Simulation summary

According to DLPNO-CCSD(T)/CBS//B3LYP-D4 plus ωB97M-V/SMD solvation, the cleavage of the Si–Cl bond in Si(SiH3)3–Cl (a cluster model of halogen-etched silicon) by HF in aqueous solution (with 3 extra explicit water molecules and 1 M etchant, via an associative route) (remark: this method missed its lab check; a lower path may exist) has a Gibbs energy of activation at 25 °C taken as the largest increase from the reactants or any preceding minimum of 39.0 kJ mol⁻¹ and a log10 of the reaction rate per bond in 1/s from the Eyring equation at 25 °C with 1 M etchant of 6.0.
According to LC-ωPBE-D3(BJ)/SMD//B3LYP-D4, the wet-etch step in which H3PO4 in water breaks the Ge-O bond of Ge(OH)3-OSiH3 (cluster model of the oxide formed on SiGe) (2 additional explicit H₂O, etchant at 1 mol L⁻¹, alternative pathway (associative) rather than the lowest found) (remark: this method missed its lab check) has a Gibbs energy of activation at 25 °C taken as the largest increase from the reactants or any preceding minimum of 45.4 kJ mol⁻¹.
At the PBE0-D3(BJ)/SMD//B3LYP-D4 level, the aqueous reaction Si(OH)F2-NHSiH3 + H2PO4⁻ (Si–N scission, SiN_x cluster model) (with 3 extra explicit water molecules and 1 M etchant, via an associative route) (remark: this method missed its lab check; ωB97M-V's Si-N barriers are far below those from measured etch rates) shows a Gibbs energy of activation at 25 °C taken as the largest increase from the reactants or any preceding minimum of 20.1 kJ mol⁻¹ and a log10 of the reaction rate per bond in 1/s from the Eyring equation at 25 °C with 1 M etchant of 9.3.
At the DLPNO-CCSD(T)/CBS//B3LYP-D4 plus ωB97M-V/SMD solvation level, aqueous Ge-Si scission with HF2⁻ as the etching species (GeH2F-SiH3 cluster for SiGe) (3 additional explicit H₂O, etchant at 1 mol L⁻¹, alternative pathway (direct, no adduct) rather than the lowest found) (remark: this method missed its lab check; ωB97M-V's barriers for Ge and SiGe are far above those from measured etch rates) shows a Gibbs energy of activation at 25 °C taken as the largest increase from the reactants or any preceding minimum of 168.6 kJ mol⁻¹.
At the ωB97M-V/C-PCM//B3LYP-D4 level, the aqueous cleavage of the Si-C bond of Si(OH)3-CH2Si(OH)3 (a cluster model of SiC or SiCO) by acid hydrolysis with H3O⁺ (3 further explicit waters, etchant at 1 mol/L, an alternative to the lowest path found, direct path with no adduct) (remark: this method missed its lab check; probably too high, as the hydronium must stay beside the bond) shows a Gibbs energy of activation at 25 °C taken as the largest increase from the reactants or any preceding minimum of 166.7 kJ mol⁻¹.
According to PBE0-D3(BJ)/SMD//B3LYP-D4, Hf–O bond cleavage by HCl in the hafnium silicate cluster model HfF3-OSi(OH)3 in aqueous solution (+3 explicit H2O, 1 M etchant in already associated form, alternative to the lowest route found, entering ligand binds the metal first) (remark: this method missed its lab check; the metal has fewer neighbors than in many solids, so may react far more easily than its film; the metal may hold too few waters; ωB97M-V's barriers on metals are below measured ones; forms with a further bridge, which can be much lower, were left out) has a Gibbs energy of activation at 25 °C taken as the largest increase from the reactants or any preceding minimum of 50.2 kJ mol⁻¹.
According to PBE0-D3(BJ)/SMD//B3LYP-D4, the Zn-O cleavage step in wet etching of In, Ga, Zn or Sn oxide (e.g. IGZO or ITO) with aqueous H2SO4 (cluster model Zn(OH)(H2O)2-OZn(OH)(H2O)2) (pathway with the new ligand coordinating to the metal first, 3 additional explicit waters, preformed etchant complex at 1 mol/L) (remark: this method missed its lab check; the metal has fewer neighbors than in many solids, so may react far more easily than its film; the metal may hold too few waters; ωB97M-V's barriers on metals are below measured ones; forms with a further bridge, which can be much lower, were left out) has a Gibbs energy of activation at 25 °C taken as the largest increase from the reactants or any preceding minimum of 26.0 kJ mol⁻¹ and a lg(k/s⁻¹) per bond from Eyring theory at 25 °C and c(preassociated etchant) = 1 mol/L of 8.2.
At the r²SCAN-D4/SMD//B3LYP-D4 level, the aqueous reaction Si(OH)3-NHSiH3 + HF2⁻ (Si–N scission, SiN_x cluster model) (with 6 extra explicit water molecules and 1 M etchant, via an associative route) (remark: this method missed its lab check; ωB97M-V's Si-N barriers are far below those from measured etch rates) shows a Gibbs energy of activation at 25 °C taken as the largest increase from the reactants or any preceding minimum of 46.0 kJ mol⁻¹ and a log10 of the reaction rate per bond in 1/s from the Eyring equation at 25 °C with 1 M etchant of 4.7.
At the ωB97M-V/C-PCM//B3LYP-D4 level, Si–O bond cleavage in Si(OSiH3)3-OH (a cluster model of SiO2) by NH3 in aqueous solution (with 3 extra explicit water molecules and 1 M etchant, via an associative route) (remark: this method missed its lab check) shows a Gibbs energy of activation at 25 °C taken as the largest increase from the reactants or any preceding minimum of 140.7 kJ mol⁻¹ and a log10 of the reaction rate per bond in 1/s from the Eyring equation at 25 °C with 1 M etchant of -11.8.
At the r²SCAN-D4/SMD//B3LYP-D4 level, the oxidative attack of aqueous HO2⁻ on the Si–Ge bond of the Si(GeH3)(OH)2–GeH3 cluster model of SiGe (reactants plus 6 explicit H2O, etchant conc. 1 M, multistep oxidative route) (remark: this method missed its lab check; ωB97M-V's barriers for Ge and SiGe are far above those from measured etch rates) shows a Gibbs energy of activation at 25 °C taken as the largest increase from the reactants or any preceding minimum of 41.8 kJ mol⁻¹ and a log10 of the reaction rate per bond in 1/s from the Eyring equation at 25 °C with 1 M etchant of 5.5.
According to ωB97M-V/C-PCM//B3LYP-D4, the two-HF pathway for Si–N cleavage of the silicon nitride model cluster Si(NHSiH3)2F-NHSiH3 in water (microsolvated by 3 additional H2O, c(preassociated etchant) = 1 mol/L, competing associative path, not the lowest path found) (remark: this method missed its lab check; ωB97M-V's Si-N barriers are far below those from measured etch rates) has a Gibbs energy of activation at 25 °C taken as the largest increase from the reactants or any preceding minimum of 67.0 kJ mol⁻¹.
According to LC-ωPBE-D3(BJ)/SMD//B3LYP-D4, aqueous-phase splitting of the Ga(OH)2(H2O)-OZn(OH)(H2O)2 cluster at its Ga-O linkage by H3PO4 (model for IGZO, ITO and other In, Ga, Zn or Sn oxides) (3 additional explicit water molecules, 1 M etchant, direct pathway without adduct formation) (remark: this method missed its lab check; another path, with a much lower barrier, may be taken instead; the metal has fewer neighbors than in many solids, so may react far more easily than its film; the metal may hold too few waters; ωB97M-V's barriers on metals are below measured ones; forms with a further bridge, which can be much lower, were left out) has a Gibbs energy of activation at 25 °C taken as the largest increase from the reactants or any preceding minimum of 41.6 kJ mol⁻¹ and a log10 of the reaction rate per bond in 1/s from the Eyring equation at 25 °C with 1 M etchant of 5.5.
According to LC-ωPBE-D3(BJ)/SMD//B3LYP-D4, Sc–N bond cleavage in Sc(OH)F(H2O)-NHSc(OH)2(H2O) (a cluster model of ScN) by HCl in aqueous solution (pathway with the new ligand coordinating to the metal first, 3 additional explicit waters, preformed etchant complex at 1 mol/L) (remark: this method missed its lab check; the metal has fewer neighbors than in many solids, so may react far more easily than its film; the metal may hold too few waters; ωB97M-V's barriers on metals are below measured ones; forms with a further bridge, which can be much lower, were left out) has a Gibbs energy of activation at 25 °C taken as the largest increase from the reactants or any preceding minimum of 51.6 kJ mol⁻¹ and a lg(k/s⁻¹) per bond from Eyring theory at 25 °C and c(preassociated etchant) = 1 mol/L of 3.8.
At the r²SCAN-D4/SMD//B3LYP-D4 level, the aqueous cleavage of the Si-O bond of Si(OH)3-OB(OH)3⁻ (a cluster model of borosilicate glass) by OH⁻ with N(CH3)4⁺ (3 extra explicit H2O, [preassociated etchant] = 1 M, associative mechanism) (remark: this method missed its lab check) shows a Gibbs energy of activation at 25 °C taken as the largest increase from the reactants or any preceding minimum of 68.7 kJ mol⁻¹ and a lg(k/s⁻¹) per bond from Eyring theory at 25 °C and c(preassociated etchant) = 1 mol/L of 0.8.
According to LC-ωPBE-D3(BJ)/SMD//B3LYP-D4, the aqueous etching reaction in which HF acts with HCl to split the Si–N bond of Si(NH2)(OH)2-NH2 (a model cluster for Si3N4) (3 explicit H2O added, c(etchant) = 1 mol/L, etchant parts already associated, a second alternative to the lowest path, associative) (remark: this method missed its lab check; ωB97M-V's Si-N barriers are far below those from measured etch rates) has a Gibbs energy of activation at 25 °C taken as the largest increase from the reactants or any preceding minimum of 50.1 kJ mol⁻¹.
At the LC-ωPBE-D3(BJ)/SMD//B3LYP-D4 level, the aqueous cleavage of the Si-N bond of Si(NHSiH3)2F-NHSiH3 (a cluster model of silicon nitride) by water (helped by H3PO4) (3 further explicit waters, etchant at 1 mol/L, associative path) (remark: this method missed its lab check; ωB97M-V's Si-N barriers are far below those from measured etch rates) shows a largest free energy barrier at 25 °C measured from the reactants or any preceding on- or off-pathway minimum of 71.6 kJ mol⁻¹ and a log10 of the reaction rate per bond in 1/s from the Eyring equation at 25 °C with 1 M etchant of 0.3.
At the ωB97M-V/C-PCM//B3LYP-D4 level, the tin-oxo resist model compound Sn(OH)3-OSn(OH)2CH3 undergoing Sn–O cleavage by HF in aqueous medium (3 additional explicit water molecules, 1 M etchant, alternative to the lowest pathway found, incoming group binds to the metal first) (remark: this method missed its lab check; the metal has fewer neighbors than in many solids, so may react far more easily than its film; the metal may hold too few waters; ωB97M-V's barriers on metals are below measured ones; forms with a further bridge, which can be much lower, were left out) shows a Gibbs energy of activation at 25 °C taken as the largest increase from the reactants or any preceding minimum of 37.0 kJ mol⁻¹.
According to ωB97M-V/SMD//B3LYP-D4, the reaction of ClO⁻ with SiF2-Si in aqueous solution (Si-Si bond oxidation, (100)-like edge of a Si10 cage cluster capped with H) (microsolvated by 3 additional H2O, etchant at 1 M, multistep oxidative route, not the lowest identified) (remark: this method missed its lab check; rough, as a constrained structure stands in for a saddle; only the oxidant's O transfer was searched, and its Cl transfer may be much faster) has a Gibbs energy of activation at 25 °C taken as the largest increase from the reactants or any preceding minimum of 39.7 kJ mol⁻¹.
At the PBE0-D3(BJ)/SMD//B3LYP-D4 level, the aqueous cleavage of the Si-H bond of SiF3-H by HF2⁻ with NH4⁺ (3 further explicit waters, etchant at 1 mol/L, its parts already together, associative path) (remark: this method missed its lab check; rough, as its top isn't a saddle) shows a Gibbs energy of activation at 25 °C taken as the largest increase from the reactants or any preceding minimum of 33.8 kJ mol⁻¹ and a lg(k/s⁻¹) per bond from Eyring theory at 25 °C and c(preassociated etchant) = 1 mol/L of 6.9.
At the r²SCAN-D4/SMD//B3LYP-D4 level, the aqueous oxidation of the Si-Si bond of SiH(OH)-SiH2 in the ring SiH(OH)(SiH2)5 (a cluster model of amorphous silicon) by H2O2 (reactants plus 3 explicit H2O, etchant conc. 1 M, multistep oxidative route) (remark: this method missed its lab check) shows a Gibbs energy of activation at 25 °C taken as the largest increase from the reactants or any preceding minimum of 69.8 kJ mol⁻¹ and a log10 of the reaction rate per bond in 1/s from the Eyring equation at 25 °C with 1 M etchant of 0.6.
According to ωB97M-V/SMD//B3LYP-D4, the aqueous cleavage of the Zr-O bond of ZrF3-OZr(OH)3 (a cluster model of ZrO2) by acid hydrolysis with H3O⁺ (3 further explicit waters, etchant at 1 mol/L, hydrolysis) (remark: this method missed its lab check; the metal has fewer neighbors than in many solids, so may react far more easily than its film; the metal may hold too few waters; ωB97M-V's barriers on metals are below measured ones; forms with a further bridge, which can be much lower, were left out) has a Gibbs energy of activation at 25 °C taken as the largest increase from the reactants or any preceding minimum of 59.5 kJ mol⁻¹ and a log10 of the reaction rate per bond in 1/s from the Eyring equation at 25 °C with 1 M etchant of 2.4.
According to ωB97M-V/SMD//B3LYP-D4, the aqueous cleavage of the Si-C bond of Si(OH)3-CH3 (a cluster model of a low-k organosilicate) by acid hydrolysis with H3O⁺ (2 further explicit waters, etchant at 1 mol/L, an alternative to the lowest path found, dissociative path) (remark: this method missed its lab check; probably too high, as the hydronium must stay beside the bond) has a Gibbs energy of activation at 25 °C taken as the largest increase from the reactants or any preceding minimum of 170.6 kJ mol⁻¹.
According to r²SCAN-D4/SMD//B3LYP-D4, the aqueous oxidation of the Si-Si bond of Si(OH)3-SiH2BH3⁻ (a cluster model of boron-doped silicon) by H2O2 (3 additional explicit water molecules, 1 M etchant, single-step oxidation) (remark: this method missed its lab check; another saddle is lower in this method) has a Gibbs energy of activation at 25 °C taken as the largest increase from the reactants or any preceding minimum of 71.1 kJ mol⁻¹ and a log10 of the reaction rate per bond in 1/s from the Eyring equation at 25 °C with 1 M etchant of 0.3.
According to PBE0-D3(BJ)/SMD//B3LYP-D4, the aqueous cleavage of the Si-N bond of Si(CH3)(NH2)2-NHSiH3 (a cluster model of SiCN) by water (helped by NH3) (3 further explicit waters, etchant at 1 mol/L, an alternative to the lowest path found, associative path) (remark: this method missed its lab check; ωB97M-V's Si-N barriers are far below those from measured etch rates) has a Gibbs energy of activation at 25 °C taken as the largest increase from the reactants or any preceding minimum of 78.6 kJ mol⁻¹.
According to ωB97M-V/SMD//B3LYP-D4, the aqueous-phase reaction of F⁻ with Si(SiH3)(OH)2-SiH3 (Si cluster model) that breaks the Si-Si bond (with 2 extra explicit water molecules and 1 M etchant, via an associative route) (remark: this method missed its lab check) has a Gibbs energy of activation at 25 °C taken as the largest increase from the reactants or any preceding minimum of 28.5 kJ mol⁻¹, a log10 of the reaction rate per bond in 1/s from the Eyring equation at 25 °C with 1 M etchant of 7.8 and a base-10 logarithm of the second-order rate constant per bond in L/(mol·s) from the Eyring equation at 25 °C and infinite dilution of 7.8.
According to LC-ωPBE-D3(BJ)/SMD//B3LYP-D4, Mo–N bond scission in MoO2(OH)-NHMoO2OH (oxidized Mo nitride surface cluster) by aqueous H2O2 with retention of the O–O bond (3 additional explicit water molecules, 1 M etchant, pathway in which the metal first binds the incoming group) (remark: this method missed its lab check; the metal has fewer neighbors than in many solids, so may react far more easily than its film; the metal may hold too few waters; ωB97M-V's barriers on metals are below measured ones; forms with a further bridge, which can be much lower, were left out) has a Gibbs energy of activation at 25 °C taken as the largest increase from the reactants or any preceding minimum of 19.8 kJ mol⁻¹ and a log10 of the reaction rate per bond in 1/s from the Eyring equation at 25 °C with 1 M etchant of 9.3.
According to ωB97M-V/SMD//B3LYP-D4, the aqueous cleavage of the Ti-O bond of TiF3-OSi(OH)3 (a cluster model of a silicate of Ti) by HF with H3O⁺ (3 further explicit waters, etchant at 1 mol/L, its parts already together, a path on which the metal first binds the new group) (remark: this method missed its lab check; the metal has fewer neighbors than in many solids, so may react far more easily than its film; the metal may hold too few waters; ωB97M-V's barriers on metals are below measured ones; forms with a further bridge, which can be much lower, were left out) has a Gibbs energy of activation at 25 °C taken as the largest increase from the reactants or any preceding minimum of 35.9 kJ mol⁻¹ and a lg(k/s⁻¹) per bond from Eyring theory at 25 °C and c(preassociated etchant) = 1 mol/L of 6.5.
At the LC-ωPBE-D3(BJ)/SMD//B3LYP-D4 level, OH⁻(aq) cleavage of the Si-B linkage in SiF3-BH3⁻, a cluster representing boron-doped silicon (with 3 extra explicit water molecules and 1 M etchant, via an associative route) (remark: this method missed its lab check; continuum solvation is poor at so high a charge) shows a Gibbs energy of activation at 25 °C taken as the largest increase from the reactants or any preceding minimum of 113.4 kJ mol⁻¹ and a log10 of the reaction rate per bond in 1/s from the Eyring equation at 25 °C with 1 M etchant of -7.1.
According to PBE0-D3(BJ)/SMD//B3LYP-D4, F⁻-induced Si–H bond scission in the SiGeSn model cluster Si(SiH3)(SnH3)(OH)–H in water (with 3 extra explicit water molecules and 1 M etchant, via an associative route) (remark: this method missed its lab check) has a Gibbs energy of activation at 25 °C taken as the largest increase from the reactants or any preceding minimum of 78.6 kJ mol⁻¹ and a log10 of the reaction rate per bond in 1/s from the Eyring equation at 25 °C with 1 M etchant of -1.0.
According to PBE0-D3(BJ)/SMD//B3LYP-D4, the aqueous cleavage of the Zr-N bond of Zr(OH)3-NHZr(OH)3 (a cluster model of the oxidised surface of a nitride of Zr) by OH⁻ (3 further explicit waters, etchant at 1 mol/L, hydrolysis) (remark: this method missed its lab check; the metal has fewer neighbors than in many solids, so may react far more easily than its film; the metal may hold too few waters; ωB97M-V's barriers on metals are below measured ones; forms with a further bridge, which can be much lower, were left out) has a Gibbs energy of activation at 25 °C taken as the largest increase from the reactants or any preceding minimum of 50.5 kJ mol⁻¹ and a log10 of the reaction rate per bond in 1/s from the Eyring equation at 25 °C with 1 M etchant of 4.0.
At the LC-ωPBE-D3(BJ)/SMD//B3LYP-D4 level, aqueous In-N scission with OH⁻ as the etching species (InCl2(H2O)-NHIn(OH)2(H2O) cluster for InN) (hydrolysis reaction, 3 additional explicit waters, etchant concentration 1 mol/L) (remark: this method missed its lab check; the metal has fewer neighbors than in many solids, so may react far more easily than its film; the metal may hold too few waters; ωB97M-V's barriers on metals are below measured ones; forms with a further bridge, which can be much lower, were left out) shows a Gibbs energy of activation at 25 °C taken as the largest increase from the reactants or any preceding minimum of 59.9 kJ mol⁻¹ and a log10 of the reaction rate per bond in 1/s from the Eyring equation at 25 °C with 1 M etchant of 2.3.
According to r²SCAN-D4/SMD//B3LYP-D4, hydrolysis of the Si–Ge bond in the SiGe cluster model SiF3-Ge(SiH3)3 by H2O in aqueous solution (3 additional explicit water molecules, pure water, associative mechanism) (remark: this method missed its lab check; ωB97M-V's barriers for Ge and SiGe are far above those from measured etch rates) has a Gibbs energy of activation at 25 °C taken as the largest increase from the reactants or any preceding minimum of 50.2 kJ mol⁻¹ and a base-10 logarithm of the per-bond Eyring rate (s⁻¹) in neat water at 25 °C of 4.0.